Simulation summary

Q: What does DD-PBE0 on HSE06 geometries give for a pair made of H in an interstitial position and Ta on the Hf site in polar orthorhombic HfO<sub>2</sub> (space group Pca2<sub>1</sub>) (charge -3, spin 1/2, about C1 symmetry, nucleus: O with 3 Hf at 2.10 to 2.24 Å and 1 Ta at 2.33 Å, 2.33 Å from the atom with the most spin) (remark: the electron may be partly the host's own; the sign means little, as η is near 1)?
A: The ¹⁷O quadrupole coupling constant is -1.20 MHz.

Q: What does r2SCAN+rVV10 give for the etch step CF3I(g) → CF3 (on 1 O and 1 Ti) + I (on 1 Ti) (CF3I breaking its C-I bond) on clean TiO<sub>2</sub> anatase (101) (supercell cross-section 1.16 nm²) (remark: not checked against measurements)?
A: The initial-state adsorption energy E<sub>ad</sub> (negative for binding) is -0.56 eV and the relative energy of the product (separated reactants = 0) is -1.41 eV.

Task: estimate the transition-state theory on rev-vdW-DF2 with r2SCAN+rVV10's prefactor result for Ta_1 on clean NiAl(110) (remark: the same calculation in r2SCAN+rVV10 missed its lab check on barriers).
Answer: per-path rate constant for hopping in the lowest-barrier direction at 25 °C 0.011 s⁻¹, per-path rate constant for hopping in the lowest-barrier direction at 100 °C 11 s⁻¹, per-path rate constant for hopping in the lowest-barrier direction at 250 °C 28000 s⁻¹ and per-path rate constant for hopping in the lowest-barrier direction at 400 °C 2.1e+06 s⁻¹

Task: estimate the r2SCAN on HSE06 geometries result for O on N's site next to Si on B's site in h-BN (space group P63/mmc) (at the measured lattice, charge -1, spin 1/2, about C1 symmetry, nucleus: B with 3 N at 1.43 to 1.47 Å, 2.87 Å from the atom with the most spin) (remark: this charge is never the stable one; in a test radical the isotropic part was over 25% off the all-electron value).
Answer: isotropic component of the boron-11 hyperfine interaction 7.87 MHz and A<sub>dip</sub>(¹¹B) (A∥ = A<sub>iso</sub> + 2A_dip) 0.78 MHz

Task: estimate the PBE0-D3(BJ) on r2SCAN+rVV10 geometries result for the reaction Si-O + HBr → Si-Br + H-O of one molecule with one Si-O bond in amorphous HfSiO4 (at one 1.61 Å bond picked for a low transition state, with the attacked Si bonded to 4 O, and the leaving O to 1 Si and 1 Hf at an angle of 109° to the bond) (remark: a learned potential made the glass; the attacked bond doesn't fully break; a higher saddle may lie on the way).
Answer: calculated electronic gap of the cell at k = 0 in the transition state (TS) 6.20 eV

Task: estimate the r2SCAN meta-GGA result for a Zn atom (bonded to 4 O; 3.86 Å from the defect) at interstitial H (charge -1; as a hydroxyl; nearest metals Ga at 2.4 Å, Ga at 2.4 Å, In at 2.8 Å, Ga at 2.9 Å and Ga at 3.0 Å) in amorphous In-Ga-Zn oxide (In:Ga:Zn = 1:2:1) (remark: such values missed their lab check; a learned potential made the glass; it may ionize in a larger cell; metals trap two of the electrons, and in HSE06 such forms are almost never as stable as charge +1; includes a lasting rearrangement of the glass).
Answer: electric quadrupole interaction constant C_Q(⁶⁷Zn) -19.3 MHz and EFG asymmetry parameter η 0.67

Q: What does r2SCAN+rVV10//rev-vdW-DF2 give for the reaction CH3NC(CH3)NC* + O* → CH2NC(CH3)NC* + OH* on Co(0001) (remark: the same calculation in rev-vdW-DF2 missed its lab check)?
A: The energy barrier measured from the isolated adsorbed reactants is 1.15 eV.

Task: estimate the r2SCAN on HSE06 geometries result for a pair made of a Mg vacancy defect and Ti on the Mg site in MgO (charge +2, spin 1, about C2v symmetry, nucleus: O with 6 Mg at 2.07 to 2.13 Å, 2.96 Å from the atom with the most spin, mean of 2 alike) (remark: HSE06, which gave the structure, may spread the hole too far; in a test radical the isotropic part was over 25% off the all-electron value).
Answer: ¹⁷O A<sub>iso</sub> -1.32 MHz and uniaxial hyperfine constant b of the oxygen-17 nucleus (A∥ = a + 2b) -2.48 MHz

Q: What does rev-vdW-DF2 give for CF<sub>3</sub>C(O)O adsorbed on the Rh(100) surface?
A: The shortest O–Rh bond length between adsorbate and surface is 2.09 Å, the d(O–C) in the adsorbate is 1.26 Å, the length of the C–C bond in the adsorbed state is 1.55 Å and the longest intra-adsorbate C-F bond length is 1.36 Å.

Task: estimate the r2SCAN+rVV10 result for the reaction O-WF5* + HCOOH → O-WF4(O2CH)* + HF (co-reactant's ligand exchange; following O-H* + WF6 → O-WF5* + HF; the grafted W is bonded to one O of the surface) on α-cristobalite SiO2(101) with 4.9 single silanols per nm² (1.63 nm² cell) (remark: not checked against measurements).
Answer: reactant E<sub>ad</sub> (negative for exothermic adsorption) -0.85 eV, reaction energy with reactants and products at infinite separation 0.40 eV, reaction energy from separated reactants to separated products at the most favorable site found 0.32 eV, energy of reaction with all products still adsorbed, relative to the isolated reactants -0.18 eV and E<sub>des</sub> of the gas-phase product 0.58 eV

Task: estimate the r2SCAN+rVV10 result for wurtzite Zn<sub>0.67</sub>Mg<sub>0.33</sub>O with Na on 8.33% of the cation sites and compensating vacancies on 4.17% of the O sites (stress-free, single Zn<sub>28</sub>Mg<sub>16</sub>Na<sub>4</sub>O<sub>46</sub> special quasirandom structure, collective polarization reversal through the hexagonal-BN-like intermediate) (remark: not checked against measurements).
Answer: polarization switching barrier 46.3 meV per formula unit, reaction energy of polarization switching, E<sub>final</sub> − E<sub>initial</sub>, without dopant rearrangement 12.7 meV per formula unit and P<sub>s</sub> = ΔP/2 along the c axis 72.8 μC/cm²

Task: estimate the harmonic transition-state theory on RPBE//rev-vdW-DF2 result for Al(CH<sub>3</sub>)<sub>2</sub>Cl* → Al(CH<sub>3</sub>)<sub>2</sub>* + Cl* on Al/Sc-terminated Al<sub>3</sub>Sc(111) with 4.3 preadsorbed N(CH<sub>3</sub>)<sub>2</sub> per nm² (cell cross-section 1.16 nm^2) (remark: the barrier may be far too high, as the path may not begin at the reactant's lowest pose; the surface itself rearranges; the layer rearranges into a higher form than its reference, and a lower one may exist; a lower path, on which other bonds change too, may exist; any barrier to entering the layer is left out; may be too fast, as any rise to the separated fragments isn't counted).
Answer: log10 of the reactive uptake coefficient at 300 °C, excluding site blocking by the layer -25.0

Task: estimate the LAK on r2SCAN geometries result for an O atom (bonded to 3 In and 1 Ga; 3.03 Å from the defect) at an O vacancy holding two H (charge 0; as two H on metals; the missing O was bonded to 4 In; nearest metals In at 2.2 Å, In at 2.2 Å, In at 2.2 Å, In at 2.4 Å and In at 3.7 Å) in indium gallium oxide (amorphous, 3 In per 1 Ga) (remark: such values missed their lab check; a learned potential made the glass).
Answer: NQCC C_Q for ¹⁷O -3.21 MHz

Q: What does ωB97X-D3(BJ) give for the gas-phase abstraction Co(Me-amd)2 + H → Co(CH3NC(CH3)NCH2)(Me-amd) + H2 (Me-amd: N,N'-dimethylacetamidinate) (remark: spin-contaminated)?
A: The first product's Hirshfeld charge on cobalt is 0.28 e.

Q: What does rev-vdW-DF2 give for Co(Me-amd)2 adsorbed on Co/Si-terminated CoSi(100) precovered with 5.1 CH3 per nm² (1.56 nm² cell, Me-amd: N,N'-dimethylacetamidinate)?
A: The length of the longest C-C bond within the adsorbed species is 1.51 Å.

Task: estimate the r2SCAN+rVV10 with PBEsol's Born charges and ε∞ result for perovskite (BaTiO<sub>3</sub>)_8 containing 4 Ba-site Bi and 4 Ti-site Sc (single special quasirandom structure, zero stress, SG Cc, pseudocubic a ≤ b ≤ c, monodomain, 0 K, clamped) (remark: this method missed its lab check; the cell is polar, so this may be a frozen ferroelectric's response).
Answer: lowest principal static dielectric constant 19.5, second-largest principal static dielectric constant 45.5 and largest principal static dielectric constant 54.3

Task: estimate the RPBE//rev-vdW-DF2 result for adsorbed Zn(C<sub>2</sub>H<sub>5</sub>)<sub>2</sub> on Mo(110) (cyclopentadienyl precoverage 2.3 nm⁻²) (cell cross-section 1.75 nm^2) (remark: the same calculation in rev-vdW-DF2 missed its lab check on clean surfaces).
Answer: adsorption energy (negative values indicate binding) 0.29 eV

Task: estimate the r2SCAN meta-GGA result for AlP (F-43m) at a substitutional Si doping level of 3.8×10²⁰ cm⁻³ (P-site dopant fraction x = 1.56%) (neutral impurities periodically arranged on sites of -43m symmetry, cell dimensions from r2SCAN for the undoped crystal) (remark: not checked against measurements; another form is close in energy, and other methods may prefer it).
Answer: calculated E<sub>g</sub>(strained) − E<sub>g</sub>(unstrained) for the dopant-induced lattice strain alone 0.004 eV

Task: estimate the r2SCAN-D4//ωB97X-D3(BJ) result for the gas-phase dissociation LaCl2(OtBu) → LaCl(OtBu) + Cl (remark: not checked against measurements).
Answer: ΔE<sub>diss</sub>(0 K) 5.25 eV

Task: estimate the r2SCAN meta-GGA result for the substitutional Mo-Ti pair (both on Cu sites) in cubic Cu (space group Fm-3m) (108-site supercell, pair separation 2.49 Å, lattice-site separation 2.53 Å, 4 common host neighbors) (remark: this method missed its lab check on indium's pairs in Cu and Ag; the interaction reaches far, so further shells and periodic images may matter).
Answer: binding energy (positive for attraction) 0.472 eV

Task: estimate the harmonic transition-state theory on rev-vdW-DF2 result for SiH<sub>3</sub>Cl* → SiH<sub>3</sub>* + Cl* on NiSi<sub>2</sub>(111), Si-terminated, 1.7 PF<sub>3</sub> nm⁻² precoverage (cell cross-section 1.15 nm^2) (remark: this method missed its lab check on clean surfaces' barriers; any barrier to entering the layer is left out; only an estimate, as no saddle converged).
Answer: log10 of the reactive uptake coefficient at 300 °C, excluding site blocking by the layer -4.6

Task: estimate the dielectric-dependent range-separated hybrid r2SCAN result for Mn interstitial within a freestanding 2H-MoSe<sub>2</sub> monolayer (remark: the same atoms are lower as another defect; such values missed their lab check).
Answer: E(1+/0) - E<sub>VBM</sub> 0.90 eV, E<sub>CBM</sub> - E(1+/0) 1.53 eV, position of the +1/0 defect transition level relative to E<sub>vac</sub> -5.08 eV, E(0/1-) - E<sub>VBM</sub> 1.98 eV, E<sub>CBM</sub> - E(0/1-) 0.46 eV and position of the 0/-1 defect transition level relative to E<sub>vac</sub> -4.01 eV

Task: estimate the r2SCAN meta-GGA result for a Zn atom (neighbours O at 1.94, 2.01, 2.08 and 2.10 Å; nearest metal Zn at 2.89 Å; 5.36 Å from the defect) at an O vacancy holding one H (charge 0; as H on metal; the missing O was bonded to 3 In; nearest metals In at 2.1 Å, In at 2.2 Å, In at 2.8 Å, In at 3.5 Å and Zn at 3.6 Å) in indium zinc oxide (amorphous, 1 In per 5 Zn) (remark: a learned potential made the glass; it may ionize in a larger cell; this form is never the stable one in HSE06).
Answer: site-projected s spin magnetisation (PAW sphere) 0.003 electrons, p contribution to the atom's net spin in its projector augmented-wave (PAW) sphere 0.002 electrons and net spin of d character in the atom's projector augmented-wave sphere 0.002 electrons

Q: What does LAK ΔSCF on r2SCAN geometries give for a Ga atom (neighbours O at 1.81, 1.83, 1.89 and 1.91 Å; nearest metal Ga at 2.63 Å; 2.86 Å from the defect) at an O vacancy (charge +2; the missing O was bonded to 2 In, 1 Ga and 1 Zn; nearest metals Zn at 2.3 Å, In at 2.5 Å, In at 2.7 Å, Ga at 2.9 Å and In at 3.1 Å) in amorphous 3:1:1 indium-gallium-zinc oxide (remark: not checked against measurements; a learned potential made the glass; without the cell's charged background, about 0.2 eV higher per unit of positive charge)?
A: The Ga 2p chemical shift in binding energy, referenced to the average of all Ga sites in the defect-free film is 0.23 eV.

Task: estimate the result of a collision-limit estimate on r2SCAN-D4//PBE0-D3(BJ) for the gas-phase reaction Ni(CO)3(CNMe) → Ni(CO)3 + CNMe (CNMe: methyl isocyanide) (remark: not checked against measurements).
Answer: upper bound on log10(k∞/s⁻¹) at 200 °C 1.2

Task: estimate the HSE06 hybrid DFT result for a pair made of a Si vacancy defect and P on the Si site in 3C-SiC (space group F-43m) (3C polytype, charge 0, spin 3/2, about Cs symmetry, nucleus: Si with 4 C at 1.84 to 1.90 Å, 1.84 Å from the atom with the most spin, mean of 2 alike).
Answer: spin density integrated over the atom's Voronoi cell 0.009 electrons, l = 0 projected spin population in the atom's PAW sphere -0.003 electrons, l = 1 component of the spin population in the atom's PAW sphere -0.007 electrons and d contribution to the site's PAW-sphere spin magnetisation 0.011 electrons

Q: What does r2SCAN+rVV10 on rev-vdW-DF2 geometries give for an ordered monolayer of the phosphonic acid C8H19O3P (R-PO(OH)2 → RPO3H* + ½ H2, R = octyl) on bare Ti(0001) (3.85 molecules per nm², 2 per cell) (remark: this kind of calculation missed its lab check; r2SCAN+rVV10's magnetism here may be an artefact; such changes were mostly too negative; a packing with broken molecules is lower, so the layer may not last; without spin, though the layer may be magnetic)?
A: The overlayer-induced change in work function ΔW is -2.33 eV.

Q: What does r2SCAN meta-GGA give for an O atom (bonded to 1 In and 2 Ga; to 2 In and 2 Ga without the defect; 3.81 Å from the defect) at an O vacancy (charge 0; the missing O was bonded to 4 In; nearest metals In at 2.0 Å, In at 2.1 Å, In at 2.2 Å, In at 2.6 Å and Ga at 3.5 Å) in amorphous 3:1:2 indium-gallium-zinc oxide (remark: not checked against measurements; a learned potential made the glass; includes a lasting rearrangement of the glass; with the core hole its sign may differ)?
A: The O 1s XPS binding energy shift (initial-state approximation) referenced to the mean of all O sites in the defect-free film is 0.58 eV and the initial-state oxygen 1s core-electron binding energy minus that of the same atom without the defect is 0.09 eV.

Task: estimate the rev-vdW-DF2 on r2SCAN+rVV10 geometries result for the reaction Na-O + HF → Na-F + H-O of one molecule with one Na-O bond in Na<sub>2</sub>Si<sub>2</sub>O<sub>5</sub> glass (lowest value found among bonds of this type) (remark: the same calculation in r2SCAN+rVV10 missed its lab check on reaction energies; a learned potential made the glass; the search is unsure in glasses with a metal).
Answer: product-state energy with the free molecule plus empty glass as the zero of energy (negative = more stable) -1.89 eV

Task: estimate the r2SCAN ΔSCF on r2SCAN+rVV10 geometries result for an O atom (in OH; bonded to H, and to 2 Pt of the surface) of the adsorbed product of the step H2O → OH* + H* (H2O dissociates at a bond to H) on bare Pt(111) (coverage 0.94 per nm²) (remark: not checked against measurements; the program warned about the relaxation's electronic state; the product may have lower forms).
Answer: work-function-corrected O 1s binding energy shift vs. O with 2 bonded H neighbours in H<sub>2</sub>O vapour (Φ of the adsorbate-free surface added) -3.74 eV, oxygen 1s chemical shift (initial-state part, relative to oxygen bonded to 2 H in H<sub>2</sub>O vapour, after adding the work function of the surface without adsorbates) 2.05 eV and final-state (FS) term of the O 1s CLS (ref. O bound to 2 H in H<sub>2</sub>O gas, adsorbate-free surface WF added) -5.79 eV

Task: estimate the rev-vdW-DF2 result for Al(CH<sub>3</sub>)ClI* → Al(CH<sub>3</sub>)Cl* + I* over the clean Al-terminated D023-ZrAl<sub>3</sub>(110) surface (remark: this method missed its lab check; no saddle, as the path falls straight to the products; the top lies below the separated reactants or products).
Answer: E<sub>max</sub>(proposed path) − E(adsorbed reactant) -0.09 eV and highest energy on the proposed pathway, relative to the vapor-phase reactant -2.10 eV

Q: What does ωB97M-V/SMD//B3LYP-D4 give for transition state 3 for aqueous-phase rupture of the Si–N bond by H<sub>3</sub>PO<sub>4</sub> in a SiF<sub>3</sub>-NHSi(NH<sub>2</sub>)<sub>3</sub> cluster representing silicon nitride (3 further explicit waters, etchant at 1 mol/L, associative path; at this point: Si-N breaks)?
A: The WBI of the Si–N bond to the leaving group is 0.10, the intrinsic atomic orbital (IAO) charge on the Si center is 2.10 e and the IAO charge q(N) of the leaving atom is -1.02 e.